Calculated properties

Task: estimate the DFT (r2SCAN) result for SmRhZn intermetallic (Pnma, #62).
Answer: G 30.9 GPa, modulus of elasticity in tension 84.2 GPa, Poisson's ratio 0.37, ρ$_{calc}$ 9.14 g/cc, bulk modulus −V(∂P/∂V) 104 GPa and elastic anisotropy index Aᵁ 0.62

Q: What does DFT (r2SCAN) give for Zr$_{2}$Ni$_{9}$Al intermetallic (P4/mmm, #123)?
A: The G is 89.5 GPa, the modulus of elasticity in tension is 232 GPa, the Poisson's ratio is 0.30, the ρ$_{calc}$ is 8.38 g/cc, the bulk modulus −V(∂P/∂V) is 192 GPa and the elastic anisotropy index Aᵁ is 0.51.